Relaxed structures from a DFT study of these cases:
- tricarbonyl(trimethylenemethane)ruthenium adsorbed on Si(110), with one H on each top Si atom
- the reaction Si-H* + Ru(tmm)(CO)3 → Si-Ru(CO)3(tmm·H)* (Ru(tmm)(CO)3 = tricarbonyl(trimethylenemethane)ruthenium) on Si(110), with one H on each top Si atom
- the reaction Ru(tmm)(CO)3 → Ru(tmm)(CO)2* + CO (Ru(tmm)(CO)3 = tricarbonyl(trimethylenemethane)ruthenium) on Si(110), with one H on each top Si atom

They can include metastable forms and reference structures, such as a clean host or a free molecule. Learned potentials proposed many of the starting structures, and made any amorphous part.

A slab (C7H30O3RuSi60), relaxed in r2SCAN+rVV10 with the first 24 atoms held:
101
Lattice="11.531 0 0 0 10.8715 0 0 0 30" pbc="T T F"
H 0 0.874 6
H 3.844 0.874 6
H 7.687 0.874 6
H 1.922 3.203 6
H 5.766 3.203 6
H 9.609 3.203 6
H 0 6.31 6
H 3.844 6.31 6
H 7.687 6.31 6
H 1.922 8.639 6
H 5.766 8.639 6
H 9.609 8.639 6
Si 0 0 7.214
Si 3.844 0 7.214
Si 7.687 0 7.214
Si 1.922 4.077 7.214
Si 5.766 4.077 7.214
Si 9.609 4.077 7.214
Si 0 5.436 7.214
Si 3.844 5.436 7.214
Si 7.687 5.436 7.214
Si 1.922 9.513 7.214
Si 5.766 9.513 7.214
Si 9.609 9.513 7.214
Si 0 1.359 9.128
Si 3.844 1.359 9.129
Si 7.687 1.359 9.129
Si 1.922 2.718 9.129
Si 5.766 2.718 9.129
Si 9.609 2.718 9.129
Si 0 6.796 9.127
Si 3.844 6.795 9.128
Si 7.687 6.795 9.128
Si 1.922 8.154 9.129
Si 5.766 8.155 9.13
Si 9.609 8.154 9.128
Si 0 0.002 11.048
Si 3.843 0.001 11.049
Si 7.688 0.002 11.049
Si 1.921 4.076 11.049
Si 5.766 4.076 11.048
Si 9.609 4.076 11.048
Si 0 5.435 11.043
Si 3.843 5.434 11.045
Si 7.688 5.435 11.046
Si 1.922 9.515 11.047
Si 5.766 9.515 11.049
Si 9.609 9.514 11.046
Si 3.843 1.36 12.97
Si 7.691 1.359 12.97
Si 11.529 1.355 12.972
Si 1.919 2.718 12.972
Si 5.767 2.716 12.968
Si 9.611 2.722 12.973
Si 3.844 6.797 12.961
Si 7.688 6.793 12.966
Si 11.53 6.797 12.959
Si 1.921 8.155 12.966
Si 5.767 8.153 12.967
Si 9.608 8.156 12.965
Si 1.921 4.096 14.879
Si 5.769 4.084 14.876
Si 9.609 4.09 14.887
Si 3.851 5.428 14.869
Si 7.687 5.432 14.881
Si 11.528 5.438 14.872
Si 1.92 9.52 14.88
Si 5.765 9.519 14.878
Si 9.608 9.515 14.882
Si 3.843 10.861 14.88
Si 7.688 10.861 14.881
Si 11.528 10.862 14.888
H 0 0.88 16.087
H 3.842 0.862 16.095
H 7.687 0.862 16.095
H 1.919 3.225 16.096
H 5.763 3.213 16.092
H 9.617 3.207 16.092
H 0.003 6.333 16.07
H 3.869 6.311 16.075
H 7.671 6.318 16.083
H 1.927 8.636 16.087
H 5.763 8.646 16.093
H 9.597 8.625 16.083
H 1.638 5.244 17.915
H 2.401 6.915 17.889
O 9.475 5.42 18.224
O 11.429 9.643 18.214
C 1.872 6.155 18.452
C 11.501 8.63 18.744
C 10.292 6.019 18.758
Ru 0.162 6.961 19.656
C 2.043 6.095 19.869
H 0.937 4.238 20.049
H 2.737 8.146 19.999
C 1.183 5.171 20.541
C 2.194 7.363 20.513
C 10.675 7.446 21.201
H 1.178 5.155 21.624
H 2.212 7.4 21.595
O 10.097 7.722 22.148

A slab (C7H30O3RuSi60), relaxed in r2SCAN+rVV10 with the first 24 atoms held:
101
Lattice="11.531 0 0 0 10.8715 0 0 0 30" pbc="T T F"
H 0 0.874 6
H 3.844 0.874 6
H 7.687 0.874 6
H 1.922 3.203 6
H 5.766 3.203 6
H 9.609 3.203 6
H 0 6.31 6
H 3.844 6.31 6
H 7.687 6.31 6
H 1.922 8.639 6
H 5.766 8.639 6
H 9.609 8.639 6
Si 0 0 7.214
Si 3.844 0 7.214
Si 7.687 0 7.214
Si 1.922 4.077 7.214
Si 5.766 4.077 7.214
Si 9.609 4.077 7.214
Si 0 5.436 7.214
Si 3.844 5.436 7.214
Si 7.687 5.436 7.214
Si 1.922 9.513 7.214
Si 5.766 9.513 7.214
Si 9.609 9.513 7.214
Si 0 1.358 9.129
Si 3.844 1.359 9.129
Si 7.687 1.359 9.129
Si 1.922 2.718 9.128
Si 5.765 2.717 9.127
Si 9.609 2.717 9.127
Si 0 6.796 9.128
Si 3.843 6.795 9.13
Si 7.687 6.796 9.128
Si 1.922 8.154 9.129
Si 5.765 8.154 9.128
Si 9.609 8.154 9.129
Si 3.844 0 11.048
Si 1.922 4.078 11.046
Si 5.765 4.079 11.043
Si 9.61 4.079 11.044
Si 0 5.438 11.048
Si 7.687 5.436 11.047
Si 1.923 9.511 11.05
Si 5.765 9.51 11.049
Si 9.608 9.512 11.049
Si 0.001 10.869 11.049
Si 7.686 10.87 11.048
Si 3.843 5.437 11.051
Si 0.001 1.358 12.967
Si 3.843 1.36 12.967
Si 7.687 1.361 12.965
Si 1.921 2.719 12.964
Si 5.765 2.72 12.96
Si 9.61 2.717 12.96
Si 0 6.798 12.968
Si 3.844 6.789 12.978
Si 7.687 6.792 12.97
Si 1.924 8.154 12.972
Si 5.765 8.152 12.97
Si 9.608 8.154 12.97
Si 1.916 4.078 14.88
Si 5.766 4.078 14.875
Si 9.614 4.082 14.87
Si 0.001 5.428 14.875
Si 3.841 5.417 14.892
Si 7.688 5.421 14.881
Si 1.924 9.525 14.881
Si 5.764 9.523 14.877
Si 9.608 9.524 14.879
Si 0 10.865 14.88
Si 3.845 10.869 14.88
Si 7.686 10.865 14.875
H 3.847 0.873 16.092
H 7.686 0.869 16.09
H 11.529 0.868 16.093
H 1.896 3.195 16.083
H 5.772 3.177 16.066
H 9.627 3.196 16.075
H 3.843 6.289 16.107
H 7.69 6.3 16.091
H 11.527 6.297 16.092
H 5.768 8.649 16.087
H 1.925 8.651 16.095
H 9.605 8.651 16.094
H 7.498 2.831 17.863
H 8.265 4.498 17.956
O 3.747 2.992 18.209
O 5.732 7.199 18.389
C 7.722 3.707 18.459
C 4.583 3.556 18.75
C 5.807 6.161 18.864
Ru 5.994 4.445 19.687
H 6.759 1.703 19.931
C 7.872 3.564 19.873
H 8.57 5.601 20.13
C 7.003 2.604 20.479
C 8.017 4.792 20.591
C 4.975 4.849 21.253
H 6.984 2.526 21.559
H 8.022 4.767 21.673
O 4.394 5.077 22.212

A slab (C7H30O3RuSi60), relaxed in r2SCAN+rVV10 with the first 24 atoms held:
101
Lattice="11.531 0 0 0 10.8715 0 0 0 30" pbc="T T F"
H 0 0.874 6
H 3.844 0.874 6
H 7.687 0.874 6
H 1.922 3.203 6
H 5.766 3.203 6
H 9.609 3.203 6
H 0 6.31 6
H 3.844 6.31 6
H 7.687 6.31 6
H 1.922 8.639 6
H 5.766 8.639 6
H 9.609 8.639 6
Si 0 0 7.214
Si 3.844 0 7.214
Si 7.687 0 7.214
Si 1.922 4.077 7.214
Si 5.766 4.077 7.214
Si 9.609 4.077 7.214
Si 0 5.436 7.214
Si 3.844 5.436 7.214
Si 7.687 5.436 7.214
Si 1.922 9.513 7.214
Si 5.766 9.513 7.214
Si 9.609 9.513 7.214
Si 0 1.36 9.129
Si 3.844 1.36 9.128
Si 7.687 1.359 9.129
Si 1.921 2.718 9.129
Si 5.766 2.718 9.129
Si 9.609 2.718 9.129
Si -0.001 6.795 9.129
Si 3.844 6.794 9.129
Si 7.687 6.795 9.129
Si 1.922 8.153 9.127
Si 5.765 8.154 9.128
Si 9.609 8.154 9.128
Si 0 0.001 11.048
Si 3.844 0.003 11.048
Si 1.92 4.076 11.049
Si 5.766 4.075 11.05
Si 9.608 4.074 11.049
Si 3.844 5.433 11.048
Si 7.688 5.435 11.048
Si 11.529 5.435 11.047
Si 1.922 9.515 11.044
Si 5.765 9.514 11.046
Si 9.609 9.515 11.044
Si 7.687 0.002 11.05
Si -0.001 1.356 12.972
Si 3.844 1.362 12.969
Si 7.687 1.355 12.976
Si 1.92 2.718 12.97
Si 5.767 2.719 12.972
Si 9.608 2.716 12.972
Si 3.844 6.794 12.965
Si 7.687 6.797 12.965
Si 11.529 6.798 12.964
Si 1.923 8.152 12.958
Si 5.764 8.155 12.963
Si 9.607 8.158 12.962
Si 1.922 4.089 14.879
Si 5.768 4.091 14.882
Si 9.608 4.089 14.879
Si 3.844 5.431 14.88
Si 7.689 5.435 14.879
Si 11.53 5.43 14.873
Si 1.926 9.515 14.869
Si 5.76 9.513 14.878
Si 9.607 9.517 14.879
Si 0.001 10.855 14.882
Si 3.843 10.862 14.875
Si 7.682 10.856 14.889
H 0.011 0.859 16.095
H 3.837 0.858 16.093
H 7.677 0.858 16.101
H 1.918 3.218 16.094
H 5.768 3.218 16.096
H 9.612 3.221 16.093
H 0.001 6.306 16.086
H 3.841 6.306 16.092
H 7.691 6.313 16.088
H 1.94 8.63 16.074
H 5.743 8.632 16.083
H 9.608 8.621 16.074
H 11.245 8.025 17.93
H 0.509 9.681 17.952
O 9.561 1.556 18.261
O 7.511 8.264 18.264
C 11.486 8.921 18.49
C 9.619 0.543 18.79
C 8.354 8.835 18.788
Ru 9.778 9.737 19.692
C 0.11 8.833 19.908
H 10.497 6.996 20.046
H 0.844 10.867 20.078
C 10.758 7.915 20.556
C 0.279 10.087 20.573
C 8.761 10.232 21.234
H 10.744 7.88 21.638
H 0.288 10.107 21.656
O 8.18 10.521 22.176

A slab (C7H30O3RuSi60), relaxed in r2SCAN+rVV10 with the first 24 atoms held:
101
Lattice="11.531 0 0 0 10.8715 0 0 0 30" pbc="T T F"
H 0 0.874 6
H 3.844 0.874 6
H 7.687 0.874 6
H 1.922 3.203 6
H 5.766 3.203 6
H 9.609 3.203 6
H 0 6.31 6
H 3.844 6.31 6
H 7.687 6.31 6
H 1.922 8.639 6
H 5.766 8.639 6
H 9.609 8.639 6
Si 0 0 7.214
Si 3.844 0 7.214
Si 7.687 0 7.214
Si 1.922 4.077 7.214
Si 5.766 4.077 7.214
Si 9.609 4.077 7.214
Si 0 5.436 7.214
Si 3.844 5.436 7.214
Si 7.687 5.436 7.214
Si 1.922 9.513 7.214
Si 5.766 9.513 7.214
Si 9.609 9.513 7.214
Si 0 1.358 9.129
Si 3.844 1.359 9.128
Si 7.687 1.359 9.129
Si 1.922 2.717 9.128
Si 5.766 2.718 9.128
Si 9.609 2.717 9.129
Si 0 6.796 9.127
Si 3.844 6.796 9.127
Si 7.688 6.795 9.129
Si 1.922 8.154 9.129
Si 5.766 8.154 9.129
Si 9.609 8.155 9.129
Si 3.844 0.001 11.047
Si 7.687 0.001 11.049
Si 1.922 4.077 11.046
Si 5.766 4.077 11.047
Si 9.61 4.076 11.049
Si 0 5.435 11.044
Si 3.844 5.435 11.044
Si 7.688 5.435 11.047
Si 1.923 9.514 11.049
Si 5.766 9.512 11.049
Si 9.609 9.514 11.049
Si 0 0 11.05
Si 0.002 1.359 12.971
Si 3.845 1.361 12.967
Si 7.686 1.36 12.97
Si 1.922 2.721 12.968
Si 5.765 2.723 12.97
Si 9.609 2.717 12.97
Si 0 6.797 12.96
Si 3.844 6.792 12.964
Si 7.688 6.79 12.969
Si 1.924 8.154 12.969
Si 5.767 8.15 12.968
Si 9.608 8.153 12.968
Si 1.92 4.09 14.88
Si 5.765 4.085 14.886
Si 9.608 4.086 14.879
Si 3.844 5.429 14.878
Si 7.687 5.429 14.886
Si 11.526 5.433 14.869
Si 1.926 9.522 14.881
Si 5.766 9.517 14.878
Si 9.611 9.521 14.88
Si 0.003 10.863 14.883
Si 3.849 10.865 14.876
Si 7.688 10.861 14.879
H 0.004 0.865 16.096
H 3.856 0.871 16.084
H 7.686 0.862 16.094
H 1.914 3.206 16.086
H 5.757 3.194 16.087
H 9.619 3.215 16.095
H 3.845 6.326 16.073
H 7.698 6.313 16.089
H 11.516 6.321 16.072
H 1.927 8.647 16.095
H 5.764 8.644 16.093
H 9.611 8.647 16.094
H 2.117 6.313 17.862
H 0.998 4.866 18.035
O 5.763 5.348 18.189
O 2.833 1.685 18.509
C 1.719 5.529 18.496
C 4.828 4.987 18.742
C 3.03 2.724 18.949
Ru 3.27 4.46 19.718
C 1.645 5.747 19.906
H 3.151 7.308 19.875
H 0.513 3.929 20.252
C 2.724 6.503 20.46
C 1.246 4.607 20.671
C 4.21 3.874 21.276
H 2.789 6.609 21.536
H 1.277 4.666 21.752
O 4.741 3.544 22.233

A slab (C7H30O3RuSi60), relaxed in r2SCAN+rVV10 with the first 24 atoms held:
101
Lattice="11.531 0 0 0 10.8715 0 0 0 30" pbc="T T F"
H 0 0.874 6
H 3.844 0.874 6
H 7.687 0.874 6
H 1.922 3.203 6
H 5.766 3.203 6
H 9.609 3.203 6
H 0 6.31 6
H 3.844 6.31 6
H 7.687 6.31 6
H 1.922 8.639 6
H 5.766 8.639 6
H 9.609 8.639 6
Si 0 0 7.214
Si 3.844 0 7.214
Si 7.687 0 7.214
Si 1.922 4.077 7.214
Si 5.766 4.077 7.214
Si 9.609 4.077 7.214
Si 0 5.436 7.214
Si 3.844 5.436 7.214
Si 7.687 5.436 7.214
Si 1.922 9.513 7.214
Si 5.766 9.513 7.214
Si 9.609 9.513 7.214
Si 0 1.359 9.128
Si 3.844 1.359 9.128
Si 7.688 1.36 9.127
Si 1.922 2.718 9.13
Si 5.766 2.718 9.129
Si 9.609 2.718 9.129
Si 0 6.795 9.129
Si 3.844 6.795 9.129
Si 7.687 6.795 9.129
Si 1.922 8.153 9.128
Si 5.766 8.154 9.129
Si 9.609 8.153 9.129
Si 1.923 4.079 11.049
Si 5.766 4.078 11.047
Si 9.609 4.079 11.047
Si 0 5.437 11.049
Si 3.845 5.438 11.049
Si 7.687 5.438 11.049
Si 1.923 9.511 11.048
Si 5.766 9.511 11.049
Si 9.609 9.511 11.049
Si 0 10.87 11.046
Si 3.844 10.87 11.046
Si 7.687 10.87 11.044
Si 0 1.36 12.962
Si 3.845 1.356 12.966
Si 7.686 1.36 12.959
Si 1.924 2.717 12.967
Si 5.765 2.719 12.965
Si 9.609 2.719 12.965
Si -0.001 6.795 12.971
Si 3.847 6.795 12.971
Si 7.686 6.79 12.973
Si 1.924 8.151 12.969
Si 5.768 8.158 12.974
Si 9.607 8.154 12.972
Si 7.685 0.002 14.873
Si 1.922 4.083 14.879
Si 5.765 4.079 14.883
Si 9.608 4.081 14.879
Si -0.001 5.424 14.88
Si 3.845 5.425 14.881
Si 7.686 5.424 14.889
Si 1.925 9.52 14.877
Si 5.766 9.526 14.888
Si 9.608 9.531 14.879
Si 0.006 10.864 14.87
Si 3.843 10.868 14.881
H 0.023 0.875 16.076
H 3.826 0.884 16.082
H 7.692 0.896 16.071
H 1.92 3.21 16.093
H 5.753 3.189 16.084
H 9.618 3.195 16.085
H 3.845 6.297 16.096
H 7.689 6.313 16.088
H 11.528 6.295 16.096
H 1.919 8.649 16.092
H 5.774 8.644 16.094
H 9.606 8.659 16.096
H 10.092 1.405 17.922
H 9.291 10.623 17.941
O 7.638 4.184 18.201
O 5.606 10.861 18.209
C 9.538 0.659 18.478
C 6.424 0.583 18.747
C 7.681 3.173 18.737
Ru 7.829 1.505 19.657
C 9.688 0.6 19.898
H 10.427 2.635 20.034
H 8.539 9.64 20.068
C 9.859 1.865 20.542
C 8.8 10.568 20.561
C 6.803 2.018 21.187
H 9.862 1.905 21.624
H 8.78 10.555 21.643
O 6.221 2.308 22.128

A slab (C7H30O3RuSi60), relaxed in r2SCAN+rVV10 with the first 24 atoms held:
101
Lattice="11.531 0 0 0 10.8715 0 0 0 30" pbc="T T F"
H 0 0.874 6
H 3.844 0.874 6
H 7.687 0.874 6
H 1.922 3.203 6
H 5.766 3.203 6
H 9.609 3.203 6
H 0 6.31 6
H 3.844 6.31 6
H 7.687 6.31 6
H 1.922 8.639 6
H 5.766 8.639 6
H 9.609 8.639 6
Si 0 0 7.214
Si 3.844 0 7.214
Si 7.687 0 7.214
Si 1.922 4.077 7.214
Si 5.766 4.077 7.214
Si 9.609 4.077 7.214
Si 0 5.436 7.214
Si 3.844 5.436 7.214
Si 7.687 5.436 7.214
Si 1.922 9.513 7.214
Si 5.766 9.513 7.214
Si 9.609 9.513 7.214
Si 0 1.359 9.127
Si 3.844 1.358 9.129
Si 7.687 1.359 9.128
Si 1.922 2.718 9.127
Si 5.765 2.718 9.128
Si 9.609 2.719 9.13
Si 0 6.795 9.129
Si 3.844 6.795 9.13
Si 7.687 6.795 9.129
Si 1.922 8.153 9.13
Si 5.765 8.154 9.13
Si 9.609 8.152 9.127
Si 1.923 4.08 11.044
Si 5.764 4.08 11.045
Si 9.609 4.081 11.048
Si 0.001 5.439 11.049
Si 7.686 5.439 11.05
Si 9.609 9.509 11.047
Si 0 10.867 11.042
Si 3.843 10.868 11.046
Si 7.687 10.867 11.043
Si 3.843 5.441 11.054
Si 1.922 9.509 11.052
Si 5.764 9.509 11.053
Si 3.843 1.357 12.963
Si 7.689 1.356 12.957
Si 11.529 1.356 12.957
Si 1.92 2.713 12.955
Si 5.766 2.714 12.956
Si 9.609 2.717 12.962
Si 0.002 6.797 12.972
Si 3.843 6.794 12.984
Si 7.685 6.797 12.972
Si 1.922 8.16 12.983
Si 5.764 8.16 12.983
Si 9.609 8.153 12.97
Si 3.843 0.003 14.883
Si 7.693 0.004 14.875
Si 11.523 0.004 14.874
Si 1.915 4.072 14.868
Si 5.771 4.072 14.869
Si 9.609 4.079 14.878
Si -0.001 5.422 14.878
Si 3.843 5.409 14.891
Si 7.688 5.422 14.878
Si 1.917 9.537 14.894
Si 5.768 9.536 14.894
Si 9.609 9.525 14.876
H 3.843 0.898 16.083
H 7.718 0.901 16.067
H 11.498 0.903 16.065
H 1.896 3.175 16.066
H 5.79 3.177 16.069
H 9.609 3.206 16.093
H 0.005 6.289 16.096
H 3.842 6.27 16.114
H 7.682 6.289 16.096
H 1.918 8.662 16.106
H 5.767 8.661 16.105
H 9.609 8.655 16.091
H 2.909 3.81 18.1
H 4.747 3.814 18.101
O 1.555 0.275 18.219
O 6.123 0.294 18.223
C 3.828 3.61 18.636
C 2.414 0.786 18.777
C 5.257 0.795 18.779
Ru 3.832 1.645 19.728
C 3.827 3.701 20.062
H 1.676 3.457 20.2
H 5.978 3.468 20.205
C 2.62 3.265 20.695
C 5.034 3.272 20.697
C 3.831 0.444 21.215
H 2.589 3.204 21.775
H 5.063 3.211 21.778
O 3.83 10.631 22.132

A slab (C7H30O3RuSi60), relaxed in r2SCAN+rVV10 with the first 24 atoms held:
101
Lattice="11.531 0 0 0 10.8715 0 0 0 30" pbc="T T F"
H 0 0.874 6
H 3.844 0.874 6
H 7.687 0.874 6
H 1.922 3.203 6
H 5.766 3.203 6
H 9.609 3.203 6
H 0 6.309 6
H 3.844 6.309 6
H 7.687 6.309 6
H 1.922 8.639 6
H 5.766 8.639 6
H 9.609 8.639 6
Si 0 0 7.214
Si 3.844 0 7.214
Si 7.687 0 7.214
Si 1.922 4.077 7.214
Si 5.766 4.077 7.214
Si 9.609 4.077 7.214
Si 0 5.436 7.214
Si 3.844 5.436 7.214
Si 7.687 5.436 7.214
Si 1.922 9.513 7.214
Si 5.766 9.513 7.214
Si 9.609 9.513 7.214
Si 0.009 1.357 9.133
Si 3.842 1.356 9.127
Si 7.681 1.357 9.13
Si 1.929 2.724 9.13
Si 5.758 2.718 9.114
Si 9.61 2.71 9.126
Si 0.003 6.799 9.118
Si 7.686 6.802 9.119
Si 1.927 8.149 9.123
Si 5.758 8.15 9.126
Si 9.611 8.155 9.126
Si 3.842 6.783 9.174
Si 1.935 4.086 11.049
Si 5.751 4.091 11.012
Si 9.609 4.09 11.027
Si 0.006 5.436 11.025
Si 7.683 5.438 11.026
Si 1.935 9.488 11.049
Si 9.612 9.516 11.044
Si 3.84 10.861 11.04
Si 7.68 10.86 11.047
Si 5.753 9.495 11.051
Si 0.014 10.864 11.053
Si 3.844 5.46 11.159
Si 0.001 1.389 12.949
Si 7.685 1.385 12.938
Si 5.745 2.717 12.892
Si 9.608 2.735 12.94
Si 0.005 6.793 12.935
Si 7.683 6.797 12.94
Si 3.837 1.341 12.959
Si 1.936 2.733 12.962
Si 1.942 8.129 12.976
Si 5.751 8.138 12.98
Si 9.611 8.149 12.957
Si 3.853 6.743 13.211
Si 7.7 0.033 14.848
Si 5.741 4.042 14.809
Si 0.018 5.426 14.832
Si 7.67 5.4 14.819
Si 1.874 9.542 14.838
Si 11.509 0.029 14.85
Si 1.958 4.078 14.892
Si 9.618 4.094 14.853
Si 5.803 9.544 14.851
Si 9.604 9.539 14.853
Si 3.84 10.842 14.881
Si 3.888 5.402 15.291
H 5.847 2.984 15.85
H 1.798 3.121 16.032
H 7.647 6.297 16.019
H 11.497 6.367 15.99
H 1.752 8.645 16.024
H 5.913 8.653 16.044
H 3.835 0.856 16.087
H 7.71 0.889 16.076
H 11.509 0.88 16.081
H 9.612 3.223 16.071
H 9.598 8.691 16.086
H 7.254 4.535 17.312
C 3.779 7.904 17.526
O 3.795 9.048 17.536
H 6.333 3.067 17.731
C 2.034 5.424 17.831
O 0.977 5.012 17.975
Ru 3.812 6.074 18.027
C 6.72 4.011 18.101
H 6.747 6.653 18.374
C 5.684 4.847 18.775
H 4.314 3.217 18.901
H 7.454 3.785 18.883
C 5.912 6.236 18.927
C 4.497 4.233 19.235
C 3.282 6.679 19.737
H 5.706 6.738 19.863
H 4.079 4.462 20.206
O 2.877 7.099 20.721

A slab (C7H30O3RuSi60), relaxed in r2SCAN+rVV10 with the first 24 atoms held:
101
Lattice="11.531 0 0 0 10.8715 0 0 0 30" pbc="T T F"
H 0 0.874 6
H 3.844 0.874 6
H 7.687 0.874 6
H 1.922 3.203 6
H 5.766 3.203 6
H 9.609 3.203 6
H 0 6.31 6
H 3.844 6.31 6
H 7.687 6.31 6
H 1.922 8.639 6
H 5.766 8.639 6
H 9.609 8.639 6
Si 0 0 7.214
Si 3.844 0 7.214
Si 7.687 0 7.214
Si 1.922 4.077 7.214
Si 5.766 4.077 7.214
Si 9.609 4.077 7.214
Si 0 5.436 7.214
Si 3.844 5.436 7.214
Si 7.687 5.436 7.214
Si 1.922 9.513 7.214
Si 5.766 9.513 7.214
Si 9.609 9.513 7.214
Si 0.011 1.358 9.13
Si 3.843 1.36 9.126
Si 7.676 1.36 9.127
Si 1.929 2.724 9.13
Si 5.758 2.726 9.131
Si 9.61 2.706 9.12
Si 0.005 6.802 9.116
Si 7.685 6.797 9.123
Si 5.756 8.145 9.115
Si 1.931 8.153 9.129
Si 9.608 8.155 9.126
Si 3.84 6.778 9.175
Si 3.844 0.005 11.047
Si 9.617 4.082 11.019
Si 0.009 5.432 11.016
Si 7.692 5.429 11.031
Si 5.744 9.494 11.027
Si 9.605 9.534 11.031
Si 0.012 10.864 11.047
Si 7.664 10.869 11.043
Si 1.934 4.074 11.057
Si 5.754 4.088 11.051
Si 1.937 9.497 11.057
Si 3.84 5.45 11.16
Si 7.681 1.397 12.936
Si 9.608 2.724 12.928
Si 7.702 6.816 12.923
Si 11.521 6.805 12.91
Si 5.749 8.111 12.925
Si 9.615 8.176 12.937
Si 3.854 1.353 12.981
Si 11.529 1.365 12.955
Si 1.924 2.711 12.971
Si 5.751 2.754 12.977
Si 1.936 8.119 12.974
Si 3.835 6.728 13.205
Si 7.729 0.031 14.826
Si 9.577 4.091 14.826
Si 11.492 5.427 14.787
Si 7.688 5.478 14.834
Si 1.916 9.519 14.846
Si 5.867 9.507 14.774
Si 3.892 10.778 14.845
Si 0.013 0.008 14.866
Si 1.875 4.076 14.884
Si 5.77 4.142 14.892
Si 9.629 9.534 14.855
Si 3.777 5.406 15.307
H 6.058 8.572 15.912
H 1.635 3.166 16.047
H 6.097 3.186 15.994
H 11.413 6.334 15.959
H 3.901 0.724 16.085
H 0.012 0.87 16.089
H 7.685 0.864 16.068
H 9.588 3.237 16.055
H 7.73 6.341 16.057
H 1.878 8.659 16.066
H 9.599 8.669 16.075
H 4.101 2.919 16.53
C 4.142 7.803 17.508
O 4.369 8.926 17.541
C 3.932 2.694 17.579
H 2.977 2.181 17.667
H 4.726 2.005 17.878
H 5.977 4.491 17.925
C 1.665 6.691 17.859
Ru 3.483 6.095 17.956
O 0.615 7.071 18.105
C 3.988 3.884 18.481
C 5.152 4.707 18.594
H 1.917 3.677 18.951
C 2.827 4.216 19.19
H 5.458 5.056 19.573
C 3.606 6.775 19.727
H 2.863 4.625 20.19
O 3.712 7.273 20.75

A slab (C6H30O2RuSi60), relaxed in r2SCAN+rVV10 with the first 24 atoms held:
99
Lattice="11.531 0 0 0 10.8715 0 0 0 30" pbc="T T F"
H 0 0.874 6
H 3.844 0.874 6
H 7.687 0.874 6
H 1.922 3.203 6
H 5.766 3.203 6
H 9.609 3.203 6
H 0 6.31 6
H 3.844 6.31 6
H 7.687 6.31 6
H 1.922 8.639 6
H 5.766 8.639 6
H 9.609 8.639 6
Si 0 0 7.214
Si 3.844 0 7.214
Si 7.687 0 7.214
Si 1.922 4.077 7.214
Si 5.766 4.077 7.214
Si 9.609 4.077 7.214
Si 0 5.436 7.214
Si 3.844 5.436 7.214
Si 7.687 5.436 7.214
Si 1.922 9.513 7.214
Si 5.766 9.513 7.214
Si 9.609 9.513 7.214
Si 3.843 1.364 9.126
Si 7.691 1.358 9.127
Si 11.528 1.356 9.129
Si 1.917 2.719 9.129
Si 5.77 2.72 9.13
Si 9.609 2.719 9.129
Si 3.842 6.795 9.126
Si 7.693 6.795 9.13
Si 11.526 6.797 9.127
Si 5.767 8.148 9.119
Si 1.92 8.151 9.124
Si 9.608 8.16 9.149
Si 1.912 4.081 11.047
Si 5.772 4.086 11.045
Si 3.841 5.43 11.04
Si 11.52 5.446 11.048
Si 1.921 9.512 11.038
Si 5.768 9.511 11.027
Si 3.845 10.867 11.035
Si 7.689 10.869 11.043
Si 11.528 10.867 11.046
Si 9.61 4.072 11.052
Si 7.698 5.445 11.057
Si 9.608 9.509 11.095
Si 3.847 1.361 12.945
Si 1.926 8.145 12.949
Si 5.765 8.148 12.934
Si -0.001 1.343 12.967
Si 7.679 1.357 12.956
Si 1.921 2.705 12.954
Si 5.764 2.723 12.957
Si 9.608 2.708 12.972
Si 3.846 6.787 12.955
Si 7.696 6.804 12.984
Si 11.52 6.809 12.969
Si 9.606 8.19 13.071
Si 0.015 5.4 14.842
Si 5.75 9.506 14.835
Si 7.651 0.007 14.877
Si 1.935 4.065 14.862
Si 5.761 4.076 14.875
Si 9.606 4.081 14.881
Si 3.844 5.424 14.869
Si 7.678 5.421 14.884
Si 1.946 9.51 14.852
Si 0.031 10.857 14.893
Si 3.849 10.87 14.851
Si 9.594 9.581 15.04
H 0.053 6.275 16.049
H 5.706 8.587 16.005
H 0.132 0.907 16.062
H 3.853 0.858 16.073
H 7.57 0.914 16.061
H 1.928 3.202 16.083
H 5.753 3.201 16.087
H 9.618 3.213 16.098
H 3.832 6.293 16.085
H 7.666 6.288 16.102
H 9.515 8.321 16.079
H 2.009 8.631 16.055
H 0.496 7.745 17.388
H 10.056 6.201 17.556
Ru 9.462 9.007 17.7
C 9.7 0.013 17.837
C 7.595 9.093 17.994
O 9.821 1.132 18.063
C 0.045 8.349 18.163
C 9.668 6.853 18.327
O 6.518 9.133 18.39
H 0.668 9.127 18.585
H 8.81 6.485 18.877
C 10.549 7.775 18.967
C 9.881 8.711 19.827
H 10.459 9.514 20.268
H 9.021 8.38 20.396
